Calculated properties

Compound & Symmetry & System & Method & Remark & Result \\
\hline
Hf3P & I-4 & - & r²SCAN & - & formation energy -0.85 eV per atom \\
calcium tungstate & I4$_{1}$/a & - & TASK & - & calculated excess of the least direct gap over the band gap in TASK 0.00 eV \\
Sr4Zr4O11 & Pm & interstitial Zn & r²SCAN & for that concentration alone & binding energy of one added Zn atom -3.72 eV \\
Ir$_{3}$TiMg$_{2}$ & P$\bar{3}$m1 & (10$\bar{1}$2)-oriented surface & r²SCAN & on (10−12), next to Ir & barrier to splitting gaseous CH4 in r2SCAN 0.297 eV; transition-state energy for splitting CH4 in r2SCAN 0.30 eV \\
Ta$_{2}$Ba$_{2}$O$_{7}$ & Immm & - & r2SCAN+rVV10 & - & formation energy -3.35 eV per atom \\
Pt$_{2}$KS$_{3}$ & R$\bar{3}$m & - & r2SCAN+rVV10 & - & magnetic moment 0.00 μB per atom \\
MgNbBr6 & P-31c & (0001) surface & r2SCAN+rVV10 & - & adsorption energy of CO by the try's functional -0.095 eV; length of the adsorbed CO's bond 1.127 Å \\
ordered Mg$_{0.5}$Cd$_{0.5}$Se$_{0.5}$S$_{0.5}$ & P3m1 & - & r²SCAN & no self-trapped carrier was found & hole self-trapping energy 0.00 eV \\
SrCs$_{4}$Br$_{6}$ & R$\bar{3}$c & - & HSE & - & calculated band gap 5.57 eV \\
Sr$_{8}$O$_{9}$ & Immm & no spin & r2SCAN+U & - & calculated least direct gap 3.62 eV \\
RuCa$_{3}$LiO$_{6}$ & R$\bar{3}$c & - & r²SCAN & - & volume 11.9 Å³ per atom \\
HfMg$_{6}$S$_{8}$ & Fm$\bar{3}$m & - & r²SCAN & - & magnetic moment 0.00 μB per atom \\